Simulation summary

Q: What does LDA give for rhombohedral Ba₃Cr₂O₈ [R-3m] (+0.75% biaxial strain in the (10-10) plane)?
A: The electronic density of states near the Fermi level (within about 0.4 eV) is 0.405 states/eV per atom, the spin polarization around the Fermi energy is 92.25 %, the maximum local spin moment is 0.838 μ_B, the strain energy is 0.815 meV atom⁻¹ and the average in-plane stress (σ_xx + σ_yy)/2 (tensile > 0) is 1.150 GPa.

Task: estimate the vdW-DF-cx result for orthorhombic NbWPt₂Te₈ [Pmm2].
Answer: electronic density of states near the Fermi level (within about 0.4 eV) 0.489 states/eV per atom

Task: estimate the LDA result for tetragonal TaNbWMo [P4/nmm].
Answer: electronic density of states near the Fermi level (within about 0.4 eV) 0.735 states/eV per atom

Task: estimate the LAK result for rhombohedral In₃Bi₃Se₇S [R3m] (+2.25% biaxial strain in the (11-20) plane).
Answer: electronic density of states near the Fermi level (within about 0.4 eV) 0.241 states/eV per atom

Q: What does r2SCAN give for TiVO4 [I41md] (+2% uniaxial strain along [100], other dimensions held)?
A: The electronic density of states near the Fermi level (within about 0.4 eV) is 0.270 states/eV per atom, the spin polarization around the Fermi energy is 99.76 %, the maximum local spin moment is 1.188 μ_B and the applied uniaxial stress (σ > 0 for tension) is 7.215 GPa.

Q: What does HSE06 give for triclinic Sr₃Au₂Sn₃Pb [P1] (Cm order with 67% unlike pairs)?
A: The electronic density of states near the Fermi level (within about 0.4 eV) is 0.314 states/eV per atom.

Task: estimate the r2SCAN result for tetragonal LaMnSiN [P4/nmm] (spins ferromagnetic).
Answer: electronic density of states near the Fermi level (within about 0.4 eV) 0.548 states/eV per atom, spin polarization around the Fermi energy -32.34 % and maximum local spin moment 2.463 μ_B

Q: What does r2SCAN give for monoclinic OsGaO₄ [P2₁/c]?
A: The electronic density of states near the Fermi level (within about 0.4 eV) is 0.526 states/eV per atom.

Q: What does LAK give for monoclinic RuGaO₄ [P2₁/c]?
A: The electronic density of states near the Fermi level (within about 0.4 eV) is 0.196 states/eV per atom, the spin polarization around the Fermi energy is 59.26 % and the maximum local spin moment is 1.976 μ_B.

Q: What does r2SCAN give for HfSn2WSe8 [P3m1]?
A: The electronic density of states near the Fermi level (within about 0.4 eV) is 0.195 states/eV per atom.

Task: estimate the HSE06 result for trigonal In₂AlN₂P [P3m1].
Answer: electronic density of states near the Fermi level (within about 0.4 eV) 0.034 states/eV per atom

Q: What does r2SCAN give for orthorhombic Au₉CuAg₂ [Cmmm] (at 16 GPa)?
A: The electronic density of states near the Fermi level (within about 0.4 eV) is 0.244 states/eV per atom.